Simulation summary

Calculations on the gas-phase dissociative electron attachment e⁻ + IrCp(CO)(PF3) → IrCp(PF3)⁻ + CO with r2SCAN-D4//ωB97X-D3(BJ) (remark: not checked against measurements) yield a thermodynamic energy threshold E_thr at 0 K of 1.48 eV.
Calculations on the Mg⁺ + SH + 2e⁻ product channel in the electron ionization of gas-phase Mg(SH) with B2GP-PLYP-D3(BJ)//ωB97X-D3(BJ) (remark: not checked against measurements) yield a thermodynamic energy threshold E_thr at 0 K of 9.55 eV.
Calculations on the gas-phase dissociative ionization e⁻ + W(iPr)F5 → WF5⁺ + iPr + 2 e⁻ with B2GP-PLYP-D3(BJ)//ωB97X-D3(BJ) (remark: not checked against measurements) yield a thermodynamic energy threshold E_thr at 0 K of 10.94 eV.
Calculations on the dissociative attachment of a free electron to POCl2 (gas phase, products POCl⁻ and Cl) with PBE0-D3(BJ)//ωB97X-D3(BJ) (remark: not checked against measurements) yield a thermodynamic energy threshold E_thr at 0 K of 0.42 eV.
With r2SCAN-D4//ωB97X-D3(BJ), we obtain for the gas-phase dissociative ionization e⁻ + MoCl4(NEtMe) → MoCl3(NEtMe) + Cl⁺ + 2 e⁻ (remark: not checked against measurements) a thermodynamic energy threshold E_thr at 0 K of 15.58 eV.
With ωB97M-V//ωB97X-D3(BJ), we obtain for the gas-phase dissociative ionization e⁻ + AlH(NHtBu) → Al(NHtBu) + H⁺ + 2 e⁻ (remark: not checked against measurements) a thermodynamic energy threshold E_thr at 0 K of 15.08 eV.
Calculations on the gas-phase ion-pair formation e⁻ + InCpMe → InCp⁺ + CH3⁻ + e⁻ with r2SCAN-D4//ωB97X-D3(BJ) (remark: not checked against measurements) yield a thermodynamic energy threshold E_thr at 0 K of 8.13 eV.
Calculations on the gas-phase dissociative electron attachment e⁻ + V(O)H3 → VH3 + O⁻ with B2GP-PLYP-D3(BJ)//ωB97X-D3(BJ) (remark: not checked against measurements) yield a thermodynamic energy threshold E_thr at 0 K of 5.45 eV.
With r2SCAN-D4//ωB97X-D3(BJ), we obtain for the gas-phase dissociative electron attachment e⁻ + Ru(C2H4)(CO)3 → Ru(C2H4)(CO)2⁻ + CO (remark: not checked against measurements) a thermodynamic energy threshold E_thr at 0 K of 0.19 eV.
Calculations on the gas-phase dissociative electron attachment e⁻ + Te(NH2)2 → Te(NH2)⁻ + NH2 with PBE0-D3(BJ)//ωB97X-D3(BJ) (remark: not checked against measurements) yield a thermodynamic energy threshold E_thr at 0 K of 0.74 eV.
With r2SCAN-D4//ωB97X-D3(BJ), we obtain for the process NiO(OH)(g) + e⁻ → Ni(OH)(g) + O⁺(g) + 2e⁻ (remark: not checked against measurements) a thermodynamic energy threshold E_thr at 0 K of 18.09 eV.
Calculations on the gas-phase dissociative electron attachment e⁻ + GeCl2(OEt) → GeCl2 + OEt⁻ with PBE0-D3(BJ)//ωB97X-D3(BJ) (remark: not checked against measurements) yield a thermodynamic energy threshold E_thr at 0 K of 0.16 eV.
With B2GP-PLYP-D3(BJ)//ωB97X-D3(BJ), we obtain for the gas-phase dissociative electron attachment e⁻ + ZnEt(OtBu) → Zn(OtBu) + C2H5⁻ (remark: not checked against measurements) a thermodynamic energy threshold E_thr at 0 K of 3.25 eV.
Calculations on the gas-phase dissociative ionization e⁻ + SnMe3(Me-amd) → SnMe3⁺ + Me-amd + 2 e⁻ (Me-amd: N,N'-dimethylacetamidinato) with PBE0-D3(BJ)//ωB97X-D3(BJ) (remark: not checked against measurements) yield a thermodynamic energy threshold E_thr at 0 K of 9.29 eV.
Calculations on the gas-phase dissociative electron attachment e⁻ + CH2NMe2 → MeN=CH2 + CH3⁻ (parent molecule: dimethylaminomethyl radical) with r2SCAN-D4//ωB97X-D3(BJ) (remark: not checked against measurements) yield a thermodynamic energy threshold E_thr at 0 K of 0.98 eV.
With PBE0-D3(BJ)//ωB97X-D3(BJ), we obtain for the gas-phase dissociative electron attachment e⁻ + SiOCl(OH) → SiOCl + OH⁻ (remark: not checked against measurements) a thermodynamic energy threshold E_thr at 0 K of 3.47 eV.